Computed values

Within r²SCAN, a Zn atom (bonded to 4 O at 1.94 to 2.08 Å) in amorphous ternary oxide containing indium and zinc in a mole ratio of 1 to 2 (quenched structure 7, no defects) (remark: such values missed their lab check; a learned potential made the glass) is found to have a ⁶⁷Zn NQCC (C_Q) of 17.9 MHz and an EFG asymmetry parameter η of 0.45.

Within LAK on r2SCAN geometries, a Zn atom (bonded to 5 O; 2.72 Å from the defect) at interstitial H (charge -1; as H on metal; nearest metals Zn at 1.7 Å, In at 1.9 Å, Zn at 2.7 Å, Zn at 2.8 Å and Zn at 3.0 Å) in amorphous ternary oxide containing indium and zinc in a mole ratio of 1 to 5 (remark: such values missed their lab check; a learned potential made the glass; usually not the lowest form at this charge; includes a lasting rearrangement of the glass) is found to have a ⁶⁷Zn NQCC (C_Q) of 16.2 MHz.